At the PBE level, Pb2Al (I4/mmm, #139) (at the lattice parameters of Sn2Al) shows a nearest-neighbor distance averaged over all atoms of 3.058 Å and an average of the 13 shortest interatomic distances from the Pb site of 3.349 Å.
At the PBEsol level, InGe2NbO6 (P4/mmm, #123) shows a computed minimum direct energy gap of 1.615 eV.
At the LDA level, In2Al2PAs3 (Pm, #6) shows an electron effective mass m* of 0.07 m₀.
Experimentally, CuAlS2 (chalcopyrite, I-42d) has a refractive index of 2.4. According to PBEsol, CuAlS2 (R-3m) has a minimum optical phonon frequency ω_min at the Γ point (imaginary modes negative) of 93.77 cm-1, a direction-averaged optical dielectric constant of 7.146 and a direction-averaged n(0) of 2.673.
At the optB86b-vdW level, Fe2PtPd (P4/mmm, #123) (biaxially strained by -1% in the (100) plane) shows a net spin moment of 1.60 μB/atom.
According to PBE, LaScCr2O6 (R3, #146) (5 GPa) has a volume per atom of 11.1 Å³ per atom.
According to PBEsol, clinoenstatite (magnesium metasilicate) (P2_1/c, #14) (remark: doubtful) has a hole effective mass (harmonic mean over directions) of 5.778 m₀.
According to r2SCAN, an isolated sheet of Hf2S3Se (uniaxially strained in-plane by +3%, normal to a shortest lattice vector) has a minimum optical phonon frequency ω_min at the Γ point (imaginary modes negative) of 53.20 cm-1.
At the HSE06@PBE level, Sr2HfZrO6 (P4/mmm, #123) shows a computed energy band gap of 5.37 eV.
According to PBE+D4, MgGaAlO4 (Imma, #74) (-0.8% [100] uniaxial strain) has an electron effective mass m* of 0.33 m₀.
At the PBE+D3(BJ) level, WMoS4 (R3m, #160) (biaxially strained by +2.4% in the (0001) plane) shows a lattice parameter along the a axis of 3.231 Å, a lattice parameter c of 35.64 Å, a crystallographic density Dx of 6.310 g cm⁻³, a nearest-neighbor distance averaged over all atoms of 2.420 Å, a shortest S–neighbor distance in the first coordination shell of 2.417 Å and a distance from sulfur to the furthest atom in its first coordination sphere of 2.424 Å.
According to GFN1-xTB (tight binding), an isolated sheet of niobium disulfide has an average DOS within approximately ±0.2 eV of the Fermi level of 1.171 states/eV per atom.
At the r2SCAN level, Mn2GaAlSn2 (P4mm, #99) shows an average DOS within approximately ±0.2 eV of the Fermi level of 0.502 states/eV per atom, a spin polarisation of the electronic states near the Fermi level of -34.21 % and a maximum local spin moment of 3.459 μB.
According to r2SCAN, Pb2HfTiO6 (I4mm, #107) (biaxially strained by +2% in the (100) plane) has an electron effective mass m* of 0.61 m₀.
Experiment gives unstrained MnS (Fm-3m) a bulk modulus of 81 GPa (298 K, isothermal). According to PET-OMat-S (machine-learned potential), manganese sulfide (P6_3/mmc, #194) (at the lattice parameters of MnSe) has a bulk modulus K of 24 GPa.
At the LDA level, Ti2N2O (Cmc21) (+2.4% shear strain between [100] and [001]) shows an electron effective mass m* of 0.93 m₀.